HfAl2BaO6 (I-42m); PBEsol; crystallographic density Dx 7.235 g/cc; average nearest-neighbor distance ⟨dNN⟩ 2.016 Å; unit-cell edge length a 5.310 Å; lattice constant c 7.581 Å; ⟨dNN⟩ (Ba site, 20-fold coordination) 2.928 Å